{"compound": "bare Co(0001)", "system": "C atom (in CH3; bonded to 3 H, and to 3 Co of the surface) of reacted SiMe3(NHSiMe3) (split into C5H16NSi2 (on Co) and CH3 (on Co)), coverage 0.68 per nm²", "method": "RPBE ΔSCF on r²SCAN+rVV10 geometries", "remark": "not checked against measurements; other products may be lower", "core-level C 1s binding-energy shift (relative to C bonded to 3 H and Si in gaseous SiMe3(NHSiMe3), after adding the adsorbate-free surface's work function) [eV]": -0.85}
{"compound": "reaction Mo((CH3)3CN)2Cl2* + Si* → Mo((CH3)3CN)2Cl* + SiCl* on Mo(110) precovered with 11.4 Si per nm²", "system": "supercell area of 1.75 nm²", "method": "rev-vdW-DF2", "remark": "this method missed its lab check on clean surfaces' barriers; the surface itself rearranges; the clean surface's cell may differ in width", "TS energy shift, covered minus clean surface, gas-referenced [eV]": 2.78}
{"compound": "hexagonal La2O3", "space_group": "P-3m1", "system": "Sn on La's site, charge -2, spin 1/2, about C1 symmetry, nucleus: La with 7 O at 2.34 to 3.04 Å, 3.67 Å from the atom with the most spin", "method": "r²SCAN on HSE06 geometries", "remark": "this charge is never the stable one", "Voronoi spin population of the atom [electrons]": 0.048}
{"compound": "amorphous multicomponent oxide with In, Ga and Zn cations in a mole ratio of 1:4:1", "system": "nearest metal to an H on metal at interstitial H (charge -1)", "method": "LAK on r²SCAN geometries", "remark": "such values missed their lab check, which had only other elements; a learned potential made the glass; some sites include a lasting rearrangement of the glass; most sites probably have a lower form", "average absolute ¹¹⁵In quadrupole coupling constant C_Q over 6 sites occupied by In [MHz]": 181, "¹¹⁵In nuclear quadrupole coupling constant C_Q (absolute value, minimum over 6 indium sites) [MHz]": 95, "largest ¹¹⁵In NMR quadrupolar coupling magnitude C_Q among 6 sites where the atom in question is indium [MHz]": 280, "1σ scatter of absolute ¹¹⁵In C_Q values over 6 sites occupied by In [MHz]": 66, "⟨abs(C_Q)⟩ of ¹¹⁵In over 3 sites bonded to 4 O and 1 H [MHz]": 151, "⟨abs(C_Q)⟩ of ¹¹⁵In over 3 sites bonded to 5 O and 1 H [MHz]": 211}
{"compound": "OH⁻ attack on cluster-modeled low-k organosilicate (Si(OH)3-CH3) in water with Si-C bond rupture", "system": "explicit solvation by 2 further H2O, 1 mol dm⁻³ etchant, by an associative mechanism", "method": "DLPNO-CCSD(T)/CBS//B3LYP-D4 plus ωB97M-V/SMD solvation", "remark": "this method missed its lab check; the change with temperature is unreliable; B3LYP-D4 and ωB97M-V disagree, so the saddle may be misplaced", "log10 of the per-bond transition state theory rate in s⁻¹ at 80 °C in 1 M etchant": -5.4}
{"compound": "monoclinic zirconium oxide", "system": "substitutional Nb impurity at the Zr site, net spin moment: 1 μB for charge 0, 2 μB for charge -1", "method": "HSE06", "remark": "such values missed their lab check", "ΔE_rel at q = 0, initial geometry q = -1 [eV]": 0.88, "S (q = 0, from the q = -1 geometry)": 15, "effective vibrational energy ħΩ of the charge 0 state along the 0/-1 configuration coordinate [meV]": 54, "ΔE_rel at q = -1, initial geometry q = 0 [eV]": 0.83, "S (q = -1, from the q = 0 geometry)": 14, "effective vibrational energy ħΩ of the charge -1 state along the 0/-1 configuration coordinate [meV]": 51}
{"compound": "gaseous CoEt(CO)4", "system": "name: tetracarbonyl(ethyl)cobalt", "method": "ωB97X-D3(BJ)", "E_ZPE [eV]": 2.723}
{"compound": "bixbyite yttrium(III) oxide", "system": "O vacancy next to a substitutional Al impurity at the Y site, charge +2, on the Y site with 6 O at 2.25 to 2.33 Å, atom: Y with 5 O at 2.15 to 2.30 Å, 2.4 Å from the defect", "method": "r²SCAN", "QTAIM atomic charge of Y in the ground state [e]": 2.17, "Bader charge difference Δq of Y (defective minus pristine crystal) [e]": -0.03}
{"compound": "PH3 adsorbed on zinc-blende ZnS(110), with one H2S for each top Zn, a third of them split into SH and H", "system": "coverage 0.82 per nm², intact", "method": "HSE06-D3//r²SCAN+rVV10", "remark": "not checked against measurements", "ΔE_ads (negative means binding) [eV]": -0.38}
{"compound": "adsorption structure of WF6 on bare, non-hydroxylated β-Si3N4(10-10)", "system": "coverage 0.76 per nm², reacted: split into WF4 (on N) and 2 × F (on Si), 2 W-F bonds opened", "method": "rev-vdW-DF2//r²SCAN+rVV10", "remark": "not checked against measurements; other products may be lower", "adsorption energy of the reacted state relative to the gas-phase molecule (negative if exothermic) [eV]": -6.62}
{"compound": "Si dangling bond (backed by three Si) with added Cl near the interface of SiO2 on Si0.75Ge0.25(001) strained to Si", "system": "Si0.75Ge0.25 side of interface 2, d = 0.8 Å", "method": "r²SCAN", "remark": "one site in one model; the site was built around H, so may be tight; a lower structure may be missing; not checked against measurements", "dissociation energy for release of a free Cl atom, defect charge q = 0 in both initial and final states [eV]": 3.44, "energy released on binding a free Cl atom when E_F lies at the top of the Si0.75Ge0.25 valence band [eV]": 3.44, "Cl removal energy referenced to the free atom at E_F = (E_c + E_v)/2 of Si0.75Ge0.25 (positive if bound) [eV]": 3.44, "E_bind(Cl) (isolated-atom reference, exothermic positive, E_F = E_CBM of Si0.75Ge0.25) [eV]": 3.31}
{"compound": "bulk solid phase of NiF2", "space_group": "P42/mnm", "system": "etch reaction NiF2(s) + 2 PMe3(g) → NiF2(PMe3)2(g)", "method": "ωB97M-V//r²SCAN+rVV10", "remark": "only r2SCAN+rVV10 has a lab check's verdict", "overall reaction energy per atom removed [eV]": 0.84}
{"compound": "wurtzite aluminum nitride", "system": "substitutional Sc impurity at the Al site next to a substitutional Be impurity at the Al site, charge +1, spin 1, about C1 symmetry, nucleus: N with 1 Be at 1.71 Å, 2 Al at 1.94 to 1.97 Å and 1 Sc at 2.14 Å, 3.23 Å from the atom with the most spin", "method": "DD-PBE0 on HSE06 geometries", "¹⁴N isotropic hyperfine coupling constant [MHz]": 12.3, "¹⁴N anisotropic hyperfine constant b (A∥ = a + 2b) [MHz]": 15.7, "C_Q(¹⁴N) [MHz]": 4.78, "Voronoi spin population of the atom [electrons]": 0.683}
{"compound": "amorphous InZnO_x (In/Zn = 2/1)", "system": "O atom (bonded to 2 In and 1 Zn; 3.10 Å from the defect) at interstitial H (charge +1; as a hydroxyl; nearest metals In at 2.6 Å, In at 2.7 Å, In at 3.0 Å, In at 3.1 Å and In at 3.1 Å)", "method": "HSE06 on r²SCAN geometries", "remark": "such values missed their lab check; a learned potential made the glass; includes a lasting rearrangement of the glass", "oxygen-17 quadrupolar coupling C_Q [MHz]": 2.85}
{"compound": "the aqueous cleavage of the Y-O bond of Y(OH)F(H2O)-OY(OH)2(H2O) (a cluster model of Y2O3) by water", "system": "3 further explicit waters, in pure water, hydrolysis", "method": "ωB97M-V/SMD//B3LYP-D4", "remark": "this method missed its lab check; the change with temperature is unreliable; the metal has fewer neighbors than in many solids, so may react far more easily than its film; the metal may hold too few waters; ωB97M-V's barriers on metals are below measured ones; forms with a further bridge, which can be much lower, were left out", "ΔG‡(80 °C, largest rise from reactants or any earlier minimum) [kJ mol⁻¹]": 38.4, "log10 of the Eyring rate constant per bond (s⁻¹) in pure water at 80 °C": 7.2, "ΔG‡(160 °C, largest rise from reactants or any earlier minimum) [kJ mol⁻¹]": 40.9, "log10 of the Eyring rate constant per bond (s⁻¹) in pure water at 160 °C": 8.0}
{"compound": "amorphous multicomponent oxide with In, Ga and Zn cations in a mole ratio of 3:2:1", "system": "O atom (bonded to 2 In and 2 Zn at 1.98 to 2.21 Å), pristine structure from quench run 6", "method": "r²SCAN with semicore states", "remark": "such values missed their lab check; a learned potential made the glass", "oxygen-17 quadrupolar coupling C_Q [MHz]": -1.85}
{"compound": "amorphous In-Ga-Zn oxide (In:Ga:Zn = 1:3:6)", "system": "Zn atom (neighbours O at 1.88, 1.90, 1.92 and 2.21 Å; nearest metal Zn at 2.94 Å; 2.33 Å from the defect) at interstitial H (charge +1; as a hydroxyl; nearest metals Zn at 2.3 Å, Ga at 2.5 Å, Ga at 2.6 Å, Zn at 2.7 Å and Ga at 3.1 Å)", "method": "r²SCAN", "remark": "such values missed their lab check; a learned potential made the glass", "⁶⁷Zn quadrupolar coupling constant C_Q [MHz]": 37.7, "quadrupolar asymmetry parameter η_Q": 0.25}
{"compound": "amorphous Al2O3 with 7.2 F atoms/nm²", "system": "band of the antisymmetric Al-F stretch of F bonded to two Al (one mode per cell), 1.1 nm² surface cell", "method": "PBEsol", "remark": "not checked against measurements; one small patch, and a learned potential made the glass; less sure, as it couples to atoms that were held", "infrared band strength per cell for out-of-plane polarisation [km/mol]": 1.6}
{"compound": "gaseous P(NH2)3", "system": "name: triaminophosphine", "method": "binary-encounter-Bethe (BEB) theory on G0W0 levels//ωB97X-D3(BJ)", "remark": "not checked against measurements", "total electron impact ionisation cross-section at 70 eV [Å²]": 12.2, "total electron impact ionisation cross-section at 100 eV [Å²]": 11.9, "total electron impact ionisation cross-section at 200 eV [Å²]": 9.39, "total electron impact ionisation cross-section at 500 eV [Å²]": 5.49, "total electron impact ionisation cross-section at 1000 eV [Å²]": 3.32}
{"compound": "hexagonal gallium(III) nitride", "system": "substitutional Na impurity at the Ga site, charge -2, C3v symmetry, local vibrational mode: the highest of 7, mostly of atoms other than the defect's Na, 2-fold degenerate", "method": "r²SCAN", "remark": "may lie within the host's longitudinal optical band", "harmonic wavenumber [cm⁻¹]": 784}
{"compound": "pristine Ni(111)", "system": "ordered monolayer of the alcohol C10H5F17O (R-OH → RO* + ½ H2, R = 1H,1H,2H,2H-perfluorodecyl), areal density 2.4 nm⁻², 1-molecule supercell", "method": "rev-vdW-DF2", "remark": "not checked against measurements", "ΔE_rxn per molecule (vs uncoated surface + gas, negative if favourable) [eV]": -1.28, "areal reaction energy ΔE/A (uncoated surface and gas as reference, ΔE < 0 favorable) [eV/nm²]": -3.1, "work function of the bare surface [eV]": 5.37}
{"compound": "N at the position of one O atom in amorphous HfO2 between Ru(0001) electrodes", "system": "within the amorphous HfO2 layer, d = 4.9 Å from the electrode's outermost plane, interface 1, 3 Hf neighbours, 10.5×10¹³ cm^-2", "method": "r²SCAN", "remark": "one site in one model; includes a wider rearrangement of the stack; not checked against measurements", "formation energy with the electron reservoir at the electrode Fermi level and N2 and O2 molecules as the atomic reservoirs [eV]": 3.76}
{"compound": "amorphous Ga-Zn oxide (Ga:Zn = 1:1)", "system": "O atom (bonded to 2 Ga and 2 Zn; 3.36 Å from the defect) at an O vacancy holding one H (charge +1; as H on metal; the missing O was bonded to 1 Ga and 2 Zn; nearest metals Zn at 1.7 Å, Zn at 2.0 Å, Ga at 2.9 Å, Ga at 3.0 Å and Ga at 3.4 Å)", "method": "HSE06 on r²SCAN geometries", "remark": "such values missed their lab check; a learned potential made the glass", "oxygen-17 quadrupolar coupling C_Q [MHz]": 2.96}
{"compound": "wet-chemical oxidation of the Ge-Ge bond in a GeH(GeH3)2-GeH3 cluster representing germanium by aqueous ClO⁻", "system": "+3 explicit H2O, 1 M etchant, 1-step oxidation", "method": "ωB97M-V/SMD//B3LYP-D4", "remark": "this method missed its lab check", "E_elec(RC) rel. to isolated reactants [kJ mol⁻¹]": -29.4, "electronic energy of the transition state relative to the separated reactants (2 Ge-O bonds form, Ge-Ge breaks and O-Cl breaks) [kJ/mol]": 56.3, "E_el(product complex) − E_el(separated reactants) [kJ mol⁻¹]": -367.8}